Computed values

MACE-MPA-0 (machine-learned potential) predicts that orthorhombic LaPtGe$_{2}$ (lanthanum platinum germanide) (#63) has a volume of 22 Å³ per atom.
SOGGA predicts that tetragonal BaFeCoP$_{2}$ (barium iron cobalt phosphide) (#119) has an E$_{form}$ of -0.9 eV/atom.